RPBE + transition-state theory with r2SCAN vibrations run on VSi2 (space group P6222), 0.2 at.% excess V (remark: the same calculation in r2SCAN missed its lab check on diffusion in compounds; leaves out a mechanism that could be faster; a lower path may exist) finished: diffusion activation energy Q of V in the c direction at 300 °C (net atomic transport, not tracer) = 5.20 eV, log10 of the mass-transport (non-tracer) diffusion coefficient of V along the c axis in cm²/s at 100 °C = -70.9, log10 of the mass-transport (non-tracer) diffusion coefficient of V along the c axis in cm²/s at 300 °C = -46.4, log10 of the mass-transport (non-tracer) diffusion coefficient of V along the c axis in cm²/s at 400 °C = -39.6